Calculated properties

LC-ωPBE-D3(BJ)/SMD//B3LYP-D4 predicts that the aqueous cleavage of the Ge-Si bond of GeH2-Si on an edge of a ten-atom cage cut from silicon and capped with H, as on a (100) face, with Si elsewhere (a cluster model of SiGe) by HF2⁻ (explicit solvation by 3 extra waters, 1 molar etchant, direct channel, not via an adduct) (remark: this method missed its lab check) has a ΔG(separated reactants → reactant complex) at 25 °C of 26.6 kJ/mol, a ΔG(separated reactants → TS, 25 °C) for concerted Ge–F formation, Ge–Si cleavage and H transfer of 172.7 kJ/mol and a product-complex free energy at 25 °C, referenced to the free reactants of 53.4 kJ/mol. LC-ωPBE-D3(BJ)/SMD//B3LYP-D4 predicts that H3PO4-mediated Si–N bond cleavage in the Si(NH2)3-NH2 cluster model of SiN_x in water (etchant at 1 mol/L, no additional explicit waters, associative path) (remark: this method missed its lab check) has a ΔG(separated reactants → reactant complex) at 25 °C of -41.4 kJ/mol, a relative Gibbs energy of TS1 (Si-O bond forming and H transfer, 25 °C, separated reactants taken as zero) of -19.0 kJ/mol, a free energy of the adduct intermediate relative to the isolated reactants at 25 °C of -106.2 kJ/mol, a ΔG‡(TS2) with respect to the separated reactants for Si–N bond scission at 25 °C of -65.9 kJ/mol and a product-complex free energy at 25 °C, referenced to the free reactants of -119.4 kJ/mol. PBE0-D3(BJ)/SMD//B3LYP-D4 gives rupture of the In-N linkage in the In(NH2)2(NH3)-NHIn(NH2)2(NH3) cluster (a model of InN) by H2O2 with its O-O bond intact, in water (3 additional explicit water molecules, 1 M etchant, pathway in which the metal first binds the incoming group) (remark: this method missed its lab check; includes the metal's uptake of water; the metal may hold too few waters; forms with a further bridge, which can be much lower, were left out) a ΔG(separated reactants → reactant complex) at 25 °C of -187.5 kJ/mol, a Gibbs free energy of the first transition state (In-O bond formation) relative to the separated reactants at 25 °C of -168.7 kJ/mol, a relative free energy of the pre-cleavage intermediate carrying a new non-aqua ligand on the metal (25 °C, sum of isolated reactants set to zero) of -196.4 kJ/mol, a ΔG‡(TS2) with respect to the separated reactants for In–N bond scission at 25 °C of -152.2 kJ/mol and a product-complex free energy at 25 °C, referenced to the free reactants of -180.7 kJ/mol. LC-ωPBE-D3(BJ)/SMD//B3LYP-D4 gives the aqueous oxidation of the Si-Si bond of SiH2-SiH2 in the ring SiH2(SiH2)4 (a cluster model of amorphous silicon) by peracetic acid (explicit solvation by 3 extra waters, 1 molar etchant, oxidation in more than one elementary step) (remark: this method missed its lab check) a ΔG(separated reactants → reactant complex) at 25 °C of 21.1 kJ/mol, a free energy of the adduct intermediate relative to the isolated reactants at 25 °C of 100.6 kJ/mol, a Gibbs energy at 25 °C of the second activated complex (formation of Si–O, scission of Si–Si and O–O, transfer of hydrogen) taking the separated reactants as zero of 122.0 kJ/mol and a product-complex free energy at 25 °C, referenced to the free reactants of -464.9 kJ/mol. PBE0-D3(BJ)/SMD//B3LYP-D4 gives the aqueous cleavage of the Si-Si bond of SiHF-Si on an edge of a ten-atom cage cut from silicon and capped with H, as on a (100) face (a cluster model of silicon) by acid hydrolysis with H3O⁺ (associative attack at 1 molar etchant, with 3 more water molecules included explicitly) (remark: this method missed its lab check; probably too high, as the hydronium must stay beside the bond) a ΔG(separated reactants → reactant complex) at 25 °C of 32.1 kJ/mol, a relative Gibbs free energy of TS1 (Si-O bond forming and 2 H transfers, 25 °C, separated reactants set to zero) of 128.3 kJ/mol, a free energy of the adduct intermediate relative to the isolated reactants at 25 °C of 116.6 kJ/mol, a Gibbs free energy change from the separate reactants to transition state 2 (Si–Si bond rupture with 2 H transfers) at 25 °C of 150.4 kJ/mol and a product-complex free energy at 25 °C, referenced to the free reactants of -15.1 kJ/mol. ωB97M-V/C-PCM//B3LYP-D4 gives aqueous silicon–hydrogen bond oxidation in the Si(SiH3)F2–H cluster model of Si with H2SO5 as the oxidizer (microsolvated by 3 additional waters, 1 M etchant with its components preassociated, oxidation via a stepwise route) (remark: this method missed its lab check) a ΔG(separated reactants → reactant complex) at 25 °C of 22.5 kJ/mol, a free energy of the adduct intermediate relative to the isolated reactants at 25 °C of 74.3 kJ/mol, a TS2 free energy relative to the sum of the isolated reactants (H-O forms as Si-H and O-O break with H transfer, T = 25 °C) of 112.2 kJ/mol and a product-complex free energy at 25 °C, referenced to the free reactants of -437.7 kJ/mol. ωB97M-V/C-PCM//B3LYP-D4 gives the aqueous cleavage of the Ge-Ge bond of Ge(GeH3)(OH)2-GeH3 (a cluster model of germanium) by F⁻ (2 further explicit waters, etchant at 1 mol/L, associative path) (remark: this method missed its lab check) a ΔG(separated reactants → reactant complex) at 25 °C of 9.3 kJ/mol, a Gibbs free energy of the first transition state (Ge-F bond formation) relative to the separated reactants at 25 °C of 31.7 kJ/mol, a G_rel of the 1st intermediate (adduct, T = 25 °C, referenced to separated reactants) of 17.3 kJ/mol, a G_rel of the second TS (Ge–Ge bond rupture, 25 °C, zero at the isolated reactants) of 73.0 kJ/mol, a relative Gibbs energy ΔG of INT2 (bond cleaved, incoming group bound to the central atom, 25 °C, separated reactants as zero) of 64.0 kJ/mol and a free energy of the third activated complex (H transfer) relative to the sum of the individual reactant free energies at 25 °C of 89.3 kJ/mol. ωB97M-V/C-PCM//B3LYP-D4 predicts that the aqueous cleavage of the Si-O bond of Si-OH at a bridgehead of the cage Si(OSiH2O)3SiH (a cluster model of SiO2) by water (associative pathway in pure water, 3 extra explicit H2O) (remark: this method missed its lab check) has a ΔG(separated reactants → reactant complex) at 25 °C of 19.4 kJ/mol, a G_rel of the 1st intermediate (adduct, T = 25 °C, referenced to separated reactants) of 55.7 kJ/mol, a Gibbs free energy of the second intermediate (adduct) relative to the separated reactants at 25 °C of 97.0 kJ/mol, a G(INT3, adduct) − G(separated reactants) at 25 °C of 53.1 kJ/mol, a Gibbs free energy of the fourth transition state (Si-O bond cleavage) relative to the separated reactants at 25 °C of 54.6 kJ/mol and a product-complex free energy at 25 °C, referenced to the free reactants of 19.6 kJ/mol. ωB97M-V/C-PCM//B3LYP-D4 predicts that the aqueous cleavage of the Si-O bond of Si(OH)3-OSi(OSiH3)3 (a cluster model of SiO2) by HF2⁻ (3 further explicit waters, etchant at 1 mol/L, associative path) (remark: this method missed its lab check) has a ΔG(separated reactants → reactant complex) at 25 °C of 6.9 kJ/mol, a relative Gibbs energy of TS1 (Si-F bond forming and H transfer, 25 °C, separated reactants taken as zero) of 56.0 kJ/mol, a G_rel of the 1st intermediate (adduct, T = 25 °C, referenced to separated reactants) of 18.2 kJ/mol, a Gibbs free energy of the second intermediate (adduct) relative to the separated reactants at 25 °C of 32.5 kJ/mol, a Gibbs energy ΔG of the Si–O bond-breaking transition state TS3 at 25 °C referenced to infinitely separated reactants of 34.8 kJ/mol and a product-complex free energy at 25 °C, referenced to the free reactants of 8.5 kJ/mol. PBE0-D3(BJ)/SMD//B3LYP-D4 predicts that the aqueous cleavage of the Si-O bond of Si(SiH3)3-OH (a cluster model of silicon) by water (helped by H3PO4) (explicit solvation by 3 extra waters, 1 molar etchant, direct channel, not via an adduct) (remark: this method missed its lab check) has a ΔG(separated reactants → reactant complex) at 25 °C of 9.6 kJ/mol, a Gibbs energy of activation Δ‡G at 25 °C referenced to the separated reactants (Si–O bond making and breaking, 2 hydrogen transfers) of 77.5 kJ/mol and a product-complex free energy at 25 °C, referenced to the free reactants of 11.9 kJ/mol. ωB97M-V/C-PCM//B3LYP-D4 predicts that the aqueous-phase reaction of H3PO4, aided by H3O⁺, with the silicon nitride model compound Si(NH2)2(OH)-NH2 to break the Si–N bond (1 M pre-complexed etchant, +3 explicit H2O, associative route) (remark: this method missed its lab check) has a ΔG(separated reactants → reactant complex) at 25 °C of -36.2 kJ/mol, a G_rel of the 1st intermediate (adduct, T = 25 °C, referenced to separated reactants) of -104.7 kJ/mol, a Gibbs energy ΔG of transition state 2 (transfer of hydrogen) relative to the infinitely separated reactants at 25 °C of -83.7 kJ/mol, a Gibbs free energy of the second intermediate (adduct) relative to the separated reactants at 25 °C of -95.3 kJ/mol, a free energy of the Si–O bond-forming transition state TS3 relative to the isolated reactants at 25 °C of -64.0 kJ/mol and a G(INT3, adduct) − G(separated reactants) at 25 °C of -113.8 kJ/mol. PBE0-D3(BJ)/SMD//B3LYP-D4 predicts that the aqueous-phase Si–N bond cleavage of Si(OSiH3)2(NH2)–NHSiH3 (silicon oxynitride cluster) involving two HF (1 M pre-complexed etchant, +3 explicit H2O, associative route) (remark: this method missed its lab check) has a ΔG(separated reactants → reactant complex) at 25 °C of -0.4 kJ/mol, a relative Gibbs energy of TS1 (Si-F bond forming and H transfer, 25 °C, separated reactants taken as zero) of 15.0 kJ/mol, a G_rel of the 1st intermediate (adduct, T = 25 °C, referenced to separated reactants) of -24.5 kJ/mol, a free energy of the second transition state (2 hydrogen transfers) with respect to the isolated reactants at 25 °C of -10.8 kJ/mol, a Gibbs free energy of the second intermediate (adduct) relative to the separated reactants at 25 °C of -14.3 kJ/mol and a G(INT3, adduct) − G(separated reactants) at 25 °C of -63.8 kJ/mol. ωB97M-V/C-PCM//B3LYP-D4 gives the aqueous cleavage of the Si-Ge bond of Si(OH)2-Ge on an edge of a ten-atom cage cut from silicon and capped with H, as on a (100) face, with Si elsewhere (a cluster model of SiGe) by water (associative pathway in pure water, 3 extra explicit H2O) (remark: this method missed its lab check) a ΔG(separated reactants → reactant complex) at 25 °C of 13.9 kJ/mol, a Gibbs free energy of the first transition state (Si-O bond formation) relative to the separated reactants at 25 °C of 57.5 kJ/mol, a G_rel of the 1st intermediate (adduct, T = 25 °C, referenced to separated reactants) of 53.1 kJ/mol, a Gibbs free energy of TS2 (Si–Ge bond cleavage with H transfer) relative to the separated reactants at 25 °C of 57.3 kJ/mol, a relative Gibbs energy ΔG of INT2 (bond cleaved, incoming group bound to the central atom, 25 °C, separated reactants as zero) of 52.8 kJ/mol and a free energy of the third transition state (2 hydrogen transfers) relative to the isolated reactants at 25 °C of 60.1 kJ/mol. LC-ωPBE-D3(BJ)/SMD//B3LYP-D4 predicts that the H2F3⁻-induced splitting of the Si–N bond of the water-solvated silicon nitride cluster Si(NHSiH3)2(NH2)-NH2 (associative attack at 1 molar etchant, with 3 more water molecules included explicitly) (remark: this method missed its lab check) has a ΔG(separated reactants → reactant complex) at 25 °C of -2.4 kJ/mol, a Gibbs free energy of the first transition state (Si-F bond formation) relative to the separated reactants at 25 °C of 13.5 kJ/mol, a free energy of the adduct intermediate relative to the isolated reactants at 25 °C of -41.2 kJ/mol, a ΔG‡(TS2) with respect to the separated reactants for Si–N bond scission at 25 °C of -13.9 kJ/mol and a product-complex free energy at 25 °C, referenced to the free reactants of -83.9 kJ/mol. ωB97M-V/SMD//B3LYP-D4 predicts that aqueous Sc-N scission with HF as the etching species (ScCl2(H2O)-NHSc(OH)2(H2O) cluster for ScN) (3 additional explicit water molecules, 1 M etchant, pathway in which the metal first binds the incoming group) (remark: this method missed its lab check; includes the metal's uptake of water; the metal may hold too few waters; forms with a further bridge, which can be much lower, were left out) has a ΔG(separated reactants → reactant complex) at 25 °C of -104.8 kJ/mol, a Gibbs free energy of the first transition state (Sc-F bond formation) relative to the separated reactants at 25 °C of -79.9 kJ/mol, a relative free energy of the pre-cleavage intermediate carrying a new non-aqua ligand on the metal (25 °C, sum of isolated reactants set to zero) of -152.3 kJ/mol, a ΔG_TS2 (Sc-N breaking + 2 H transfers, T = 25 °C, relative to the free reactants) of -80.4 kJ/mol and a product-complex free energy at 25 °C, referenced to the free reactants of -197.8 kJ/mol. ωB97M-V/SMD//B3LYP-D4 predicts that the Si(NH2)2(OH)-NHSiH3 + H2O reaction in aqueous solution (Si–N cleavage, silicon nitride cluster model) (associative pathway in pure water, 4 extra explicit H2O) (remark: this method missed its lab check) has a ΔG(separated reactants → reactant complex) at 25 °C of 17.1 kJ/mol, a Gibbs free energy of the first transition state (Si-O bond formation) relative to the separated reactants at 25 °C of 56.7 kJ/mol, a G_rel of the 1st intermediate (adduct, T = 25 °C, referenced to separated reactants) of 55.1 kJ/mol, a free energy of the second transition state (2 hydrogen transfers) with respect to the isolated reactants at 25 °C of 58.3 kJ/mol, a Gibbs free energy of the second intermediate (adduct) relative to the separated reactants at 25 °C of -5.4 kJ/mol and a free energy of the third activated complex (H transfer) relative to the sum of the individual reactant free energies at 25 °C of 38.4 kJ/mol.